Q: What does optB86b-vdW give for intermetallic LaRhCo₂ (space group R3̄m)?
A: The electronic DOS in a window of about ±0.2 eV centered on the Fermi energy is 1.438 states/eV per atom, the mean Fermi velocity ⟨vF⟩ is 1.967 10⁵ m/s, the spin polarisation of the electronic states near the Fermi level is -52.04 % and the maximum local spin moment is 1.045 Bohr magnetons.

Task: estimate the DFT-PBEsol result for LaPdIrGe₂ (lanthanum palladium iridium germanide) (space group I4̄m2) (on the lattice of LaCoIrGe2).
Answer: electronic DOS in a window of about ±0.2 eV centered on the Fermi energy 0.688 states/eV per atom, directionally averaged bare plasma frequency 3.691 eV, intraband plasma energy for polarisation parallel to the basal plane 3.415 eV, Drude plasma frequency for light polarized along c 4.190 eV, directionally averaged resistivity–mean free path product 13.80 10⁻¹⁶ Ω m² and ab-plane ρ × λ 13.69 10⁻¹⁶ Ω m²

Q: What does DFT (r2SCAN) give for intermetallic Co₃CuAl₂ (space group P4mm) (+3% biaxial strain in the (001) plane)?
A: The electronic DOS in a window of about ±0.2 eV centered on the Fermi energy is 0.708 states/eV per atom, the spin polarisation of the electronic states near the Fermi level is -52.96 %, the maximum local spin moment is 1.775 Bohr magnetons, the E_strain is 5.468 meV atom⁻¹ and the average in-plane stress (tensile positive) is 3.151 GPa.

Task: estimate the LAK result for intermetallic RuCo₃Ni₂ (space group P3m1).
Answer: electronic DOS in a window of about ±0.2 eV centered on the Fermi energy 0.671 states/eV per atom, spin polarisation of the electronic states near the Fermi level -30.94 % and maximum local spin moment 1.980 Bohr magnetons

Task: estimate the DFT (LDA) result for intermetallic CoPd₅ (space group P6̄2m).
Answer: electronic DOS in a window of about ±0.2 eV centered on the Fermi energy 1.443 states/eV per atom, spin polarisation of the electronic states near the Fermi level -68.22 % and maximum local spin moment 2.101 Bohr magnetons

Q: What does HSE12s give for intermetallic MgZrZn (space group P4/nmm) (+3.6% biaxial strain in the (001) plane)?
A: The electronic DOS in a window of about ±0.2 eV centered on the Fermi energy is 0.572 states/eV per atom, the E_strain is 2.002 meV atom⁻¹ and the average in-plane stress (tensile positive) is -0.571 GPa.

Q: What does AM05 give for intermetallic Mg₄CuGa (space group I422)?
A: The electronic DOS in a window of about ±0.2 eV centered on the Fermi energy is 0.383 states/eV per atom.

Q: What does AM05 give for intermetallic ScTiFe₄ (space group F4̄3m) (remark: doubtful)?
A: The electronic DOS in a window of about ±0.2 eV centered on the Fermi energy is 0.895 states/eV per atom, the spin polarisation of the electronic states near the Fermi level is 11.69 % and the maximum local spin moment is 1.650 Bohr magnetons.

Q: What does DFT (r2SCAN) give for intermetallic Sr₂Cu₂Al (space group Immm) (on the lattice of Sr2Zn2Al)?
A: The electronic DOS in a window of about ±0.2 eV centered on the Fermi energy is 0.593 states/eV per atom, the directionally averaged bare plasma frequency is 3.824 eV and the directionally averaged resistivity–mean free path product is 19.10 10⁻¹⁶ Ω m².

Q: What does OFR2 give for AgY₂ScC (silver yttrium scandium carbide) (space group P4/mmm)?
A: The electronic DOS in a window of about ±0.2 eV centered on the Fermi energy is 1.058 states/eV per atom.

Task: estimate the DFT (r2SCAN) result for LiTi₂C (lithium titanium carbide) (space group R3m).
Answer: electronic DOS in a window of about ±0.2 eV centered on the Fermi energy 0.862 states/eV per atom and mean Fermi velocity ⟨vF⟩ 2.006 10⁵ m/s

Task: estimate the DFT-PBEsol result for Zr₆AlC (zirconium aluminum carbide) (space group R3̄).
Answer: electronic DOS in a window of about ±0.2 eV centered on the Fermi energy 1.009 states/eV per atom, Voigt–Reuss–Hill shear modulus 36.31 GPa, Hill Young's modulus EH 97.69 GPa, stiffness matrix element C11 158.1 GPa, stiffness matrix element C12 77.90 GPa and stiffness matrix element C13 73.07 GPa

Q: What does vdW-DF2 give for Hg4MnSe2Te3 (space group Imm2) (remark: not the ground state)?
A: The electronic DOS in a window of about ±0.2 eV centered on the Fermi energy is 0.074 states/eV per atom, the spin polarisation of the electronic states near the Fermi level is 52.26 % and the maximum local spin moment is 4.132 Bohr magnetons.

Task: estimate the DFT (LDA) result for Hf3RuZn2 (space group P4/mmm).
Answer: electronic DOS in a window of about ±0.2 eV centered on the Fermi energy 0.354 states/eV per atom

Task: estimate the r2SCAN+SOC result for Y3PBi2 (space group P-3m1).
Answer: electronic DOS in a window of about ±0.2 eV centered on the Fermi energy 0.197 states/eV per atom

Q: What does hybrid DFT (HSE06) give for YPd₂Ge₂ (yttrium palladium germanide) (space group I4/mmm) (+1% uniaxial strain along [100], other dimensions held)?
A: The electronic DOS in a window of about ±0.2 eV centered on the Fermi energy is 0.364 states/eV per atom, the E_strain is 0.991 meV atom⁻¹ and the uniaxial stress σ (positive in tension) is 1.827 GPa.

Task: estimate the DFT-PBEsol result for A15 AuTa₃ (+1% uniaxial strain along [001]).
Answer: electronic DOS in a window of about ±0.2 eV centered on the Fermi energy 1.471 states/eV per atom, E_strain 1.799 meV atom⁻¹ and uniaxial stress σ (positive in tension) 3.451 GPa

Task: estimate the optB88-vdW result for titanium monosilicide (TiSi) (space group P4/mmm).
Answer: electronic DOS in a window of about ±0.2 eV centered on the Fermi energy 0.528 states/eV per atom and mean Fermi velocity ⟨vF⟩ 4.793 10⁵ m/s

Q: What does AM05 give for C₄GeMoW₂ (space group P3m1) (-0.5% biaxial strain in the (11-20) plane)?
A: The electronic DOS in a window of about ±0.2 eV centered on the Fermi energy is 0.527 states/eV per atom.

Q: What does DFT (r2SCAN) give for Nb₃MoAl₂C₂ (niobium molybdenum aluminum carbide) (space group P3m1)?
A: The electronic DOS in a window of about ±0.2 eV centered on the Fermi energy is 0.365 states/eV per atom.

Q: What does GAM give for ZrCo₃B (zirconium cobalt boride) (space group Pm3̄m) (on the lattice of ZrRh3B)?
A: The electronic DOS in a window of about ±0.2 eV centered on the Fermi energy is 0.859 states/eV per atom, the spin polarisation of the electronic states near the Fermi level is -14.51 % and the maximum local spin moment is 1.337 Bohr magnetons.

Task: estimate the WC result for Ti₆AlSi (titanium aluminum silicide) (space group P6̄m2).
Answer: electronic DOS in a window of about ±0.2 eV centered on the Fermi energy 0.785 states/eV per atom

Task: estimate the DFT (LDA) result for CGeSi₈ (space group R3m).
Answer: electronic DOS in a window of about ±0.2 eV centered on the Fermi energy 0.082 states/eV per atom

Q: What does DFT-PBEsol give for intermetallic Ti₂NbIr (space group Ama2)?
A: The electronic DOS in a window of about ±0.2 eV centered on the Fermi energy is 1.017 states/eV per atom, the Voigt–Reuss–Hill shear modulus is 66.84 GPa, the Hill Young's modulus EH is 180.6 GPa, the Poisson's ratio (Voigt–Reuss–Hill average) is 0.351, the polycrystalline longitudinal sound velocity is 5.375 km/s and the aggregate shear-wave velocity VS is 2.574 km/s.